Calculated properties

At the r²SCAN+rVV10 with HSE06 band edges level, a film of spinel MgSc2S4(110) on tetragonal CuGaS2(110) shows a valence band offset of MgSc2S4 with respect to CuGaS2 of -0.979 eV and a conduction band offset of MgSc2S4 with respect to CuGaS2 of -0.554 eV. According to r²SCAN+rVV10 with HSE06 band edges, a film of tetragonal InGaP2(100) [zincblende (110)] on rock-salt MgO(100) has a valence band offset of InGaP2 with respect to MgO of 1.96 eV and a conduction band offset of InGaP2 with respect to MgO of -2.95 eV. According to r²SCAN+rVV10 with HSE06 band edges, a film of TiO2(110) (P42/mnm) on zircon-type HfSiO4(100) has a valence band offset of TiO2 with respect to HfSiO4 of 1.60 eV and a conduction band offset of TiO2 with respect to HfSiO4 of -2.32 eV. According to r²SCAN+rVV10 with HSE06 band edges, a film of monoclinic SrGeO3(10-1) on monoclinic SrSiO3(10-1) has a valence band offset of SrGeO3 with respect to SrSiO3 of 0.103 eV and a conduction band offset of SrGeO3 with respect to SrSiO3 of -1.09 eV. At the r²SCAN+rVV10 with HSE06 band edges level, a film of sillenite Bi12SiO20(100) on rhombohedral B(01-12), lattice match 2 shows a valence band offset of Bi12SiO20 with respect to B of -2.40 eV and a conduction band offset of Bi12SiO20 with respect to B of -1.08 eV. At the r²SCAN+rVV10 with HSE06 band edges level, Fm-3m MgS(100) on P42/nmc ZrO2(101), fit 4 shows a valence band offset of MgS with respect to ZrO2 of 2.06 eV and a conduction band offset of MgS with respect to ZrO2 of 0.202 eV. At the r²SCAN+rVV10 with HSE06 band edges level, Cmcm Gd3NbO7(010) on Fm-3m MgS(100) (remark: 4f levels left out) shows a valence band offset of Gd3NbO7 with respect to MgS of -0.165 eV and a conduction band offset of Gd3NbO7 with respect to MgS of 0.260 eV. At the r²SCAN+rVV10 with HSE06 band edges level, a film of δ-ZnCl2(010) on PbFCl-type CaHBr(001) shows a valence band offset of ZnCl2 with respect to CaHBr of -2.25 eV and a conduction band offset of ZnCl2 with respect to CaHBr of -1.83 eV. At the r²SCAN+rVV10 with HSE06 band edges level, a film of tetragonal CsAuCl3(001) on cubic LiCl(100), lattice match 2 shows a valence band offset of CsAuCl3 with respect to LiCl of 2.29 eV and a conduction band offset of CsAuCl3 with respect to LiCl of -4.77 eV. According to r²SCAN+rVV10 with HSE06 band edges, a film of rock-salt LiF(100) on tetragonal Cu2CdGeSe4(001) has a valence band offset of LiF with respect to Cu2CdGeSe4 of -4.63 eV and a conduction band offset of LiF with respect to Cu2CdGeSe4 of 6.39 eV. At the r²SCAN+rVV10 with HSE06 band edges level, Pbam PbZrO3(001) on Fm-3m Ba2MgWO6(100) shows a valence band offset of PbZrO3 with respect to Ba2MgWO6 of 1.10 eV and a conduction band offset of PbZrO3 with respect to Ba2MgWO6 of 0.343 eV. At the r²SCAN+rVV10 with HSE06 band edges level, a film of tetragonal Sm2O2Te(103) on orthorhombic CsPbBr3(010) (remark: 4f levels left out) shows a valence band offset of Sm2O2Te with respect to CsPbBr3 of 0.686 eV and a conduction band offset of Sm2O2Te with respect to CsPbBr3 of 1.04 eV. According to r²SCAN+rVV10 with HSE06 band edges, a film of tetragonal MgAs4(100) on cubic Si(100), lattice match 2 has a valence band offset of MgAs4 with respect to Si of -0.131 eV and a conduction band offset of MgAs4 with respect to Si of 0.156 eV. At the r²SCAN+rVV10 with HSE06 band edges level, a film of rhombohedral MnTiO3(0001) on rhombohedral TlBiTe2(0001) shows a valence band offset of MnTiO3 with respect to TlBiTe2 of -1.34 eV and a conduction band offset of MnTiO3 with respect to TlBiTe2 of 1.82 eV. According to r²SCAN+rVV10 with HSE06 band edges, a film of orthorhombic K2Se3(110) on cubic PoO2(111) has a valence band offset of K2Se3 with respect to PoO2 of 1.27 eV. According to r²SCAN+rVV10 with HSE06 band edges, P63/mmc YSF(0001) on P-3m1 La2O3(0001) has a valence band offset of YSF with respect to La2O3 of 0.421 eV and a conduction band offset of YSF with respect to La2O3 of -1.32 eV. According to r²SCAN+rVV10 with HSE06 band edges, a film of tetragonal BAsO4(100) on tetragonal Ba2HfS4(001) has a valence band offset of BAsO4 with respect to Ba2HfS4 of -4.41 eV and a conduction band offset of BAsO4 with respect to Ba2HfS4 of 0.712 eV. According to r²SCAN+rVV10 with HSE06 band edges, a film of chalcopyrite CuInTe2(001) on trigonal SrMg2N2(0001) has a valence band offset of CuInTe2 with respect to SrMg2N2 of 0.447 eV and a conduction band offset of CuInTe2 with respect to SrMg2N2 of -1.67 eV. According to r²SCAN+rVV10 with HSE06 band edges, a film of orthorhombic SrCaSi(100) on orthorhombic BeSiN2(010) has a valence band offset of SrCaSi with respect to BeSiN2 of 2.87 eV and a conduction band offset of SrCaSi with respect to BeSiN2 of -2.79 eV. According to r²SCAN+rVV10 with HSE06 band edges, a film of rhombohedral RbLaS2(10-14) on cubic TiNiSn(110) has a valence band offset of RbLaS2 with respect to TiNiSn of -2.13 eV and a conduction band offset of RbLaS2 with respect to TiNiSn of 0.700 eV. According to r²SCAN+rVV10 with HSE06 band edges, a film of trigonal MgO2H2(0001) on cubic Ge(111) has a valence band offset of MgO2H2 with respect to Ge of -1.11 eV and a conduction band offset of MgO2H2 with respect to Ge of 4.76 eV. According to r²SCAN+rVV10 with HSE06 band edges, a film of tetragonal CdAs2(100) on cubic GaAs(111)A, lattice match 2 has a valence band offset of CdAs2 with respect to GaAs of -0.230 eV and a conduction band offset of CdAs2 with respect to GaAs of -0.626 eV. According to r²SCAN+rVV10 with HSE06 band edges, a film of rhombohedral Sb2Te3(0001) on tetragonal Sr4As2O(101) has a valence band offset of Sb2Te3 with respect to Sr4As2O of 0.00923 eV and a conduction band offset of Sb2Te3 with respect to Sr4As2O of -1.53 eV. According to r²SCAN+rVV10 with HSE06 band edges, P-62m SrP(10-10) on P21/c TaON(111) has a valence band offset of SrP with respect to TaON of 2.02 eV and a conduction band offset of SrP with respect to TaON of 0.0751 eV.